Simulation summary

When Al3InN3As (No. 156) is calculated with BEEF-vdW, the density of states N(E) averaged over approximately E_F ± 0.2 eV is 0.117 states/eV per atom.
When HfPdAgGa (F-43m) is calculated with PBEsol, the density of states N(E) averaged over approximately E_F ± 0.2 eV is 0.362 states/eV per atom, the average Fermi velocity is 5.514 10⁵ m/s, the C11 is 148.9 GPa, the C12 is 154.4 GPa, the C44 is 52.14 GPa and the Drude plasma energy ħω_p averaged over directions is 4.283 eV.
We ran BLYP on SnCrO2 (No. 194) and found that its density of states N(E) averaged over approximately E_F ± 0.2 eV is 0.119 states/eV per atom, its degree of spin polarisation around E_F is 14.53 % and its maximum local spin moment is 2.807 μ_B.
We ran PBEsol on Ag2La2SbP (No. 187) and found that its density of states N(E) averaged over approximately E_F ± 0.2 eV is 0.880 states/eV per atom, its Hill-averaged shear modulus G_H is 37.89 GPa, its polycrystalline Young's modulus (Hill) is 98.24 GPa, its Drude plasma energy ħω_p averaged over directions is 3.113 eV, its basal-plane Drude plasma energy ħω_p is 3.270 eV and its unscreened plasma frequency along c is 2.773 eV.
When ThCr2Si2-type Ru2BaAs2 is calculated with WC, the density of states N(E) averaged over approximately E_F ± 0.2 eV is 0.347 states/eV per atom.
When Zn3PdRh2 (No. 123) (+1% biaxial strain in the (100) plane, other dimensions held) is calculated with r²SCAN+D3(BJ)-ATM, the density of states N(E) averaged over approximately E_F ± 0.2 eV is 0.373 states/eV per atom, the elastic strain energy is 3.274 meV atom⁻¹ and the mean biaxial stress (tension positive) is 3.860 GPa.
We ran PBEsol on Fe2Na2OTe2 (No. 139) and found that its density of states N(E) averaged over approximately E_F ± 0.2 eV is 0.639 states/eV per atom, its degree of spin polarisation around E_F is -28.18 %, its Hill-averaged shear modulus G_H is 18.65 GPa, its polycrystalline Young's modulus (Hill) is 49.12 GPa, its C11 is 78.47 GPa and its C12 is 53.70 GPa.
When TiTaNiAu (P4mm) is calculated with r2SCAN, the density of states N(E) averaged over approximately E_F ± 0.2 eV is 0.467 states/eV per atom, the average Fermi velocity is 4.574 10⁵ m/s, the Drude plasma energy ħω_p averaged over directions is 4.299 eV, the basal-plane Drude plasma energy ħω_p is 4.733 eV, the unscreened plasma frequency along c is 3.261 eV and the mean ρ_0 × λ over crystal directions is 13.06 10⁻¹⁶ Ω m².
When MoV (No. 227) is calculated with r2SCAN, the density of states N(E) averaged over approximately E_F ± 0.2 eV is 0.848 states/eV per atom and the average Fermi velocity is 5.300 10⁵ m/s.
We ran mBEEF on NiFeLa2O6 (No. 148) and found that its density of states N(E) averaged over approximately E_F ± 0.2 eV is 0.478 states/eV per atom, its degree of spin polarisation around E_F is -100 % and its maximum local spin moment is 1.953 μ_B.
We ran r2SCAN on ZnRuLa4 (No. 65) and found that its density of states N(E) averaged over approximately E_F ± 0.2 eV is 1.373 states/eV per atom, its Drude plasma energy ħω_p averaged over directions is 2.574 eV and its mean ρ_0 × λ over crystal directions is 19.88 10⁻¹⁶ Ω m².
We ran HSE06 on Nb2AuC (R-3m) (+0.5% biaxial strain in the (10-10) plane) and found that its density of states N(E) averaged over approximately E_F ± 0.2 eV is 0.404 states/eV per atom, its average Fermi velocity is 5.901 10⁵ m/s, its elastic strain energy is 0.891 meV atom⁻¹ and its mean biaxial stress (tension positive) is 1.938 GPa.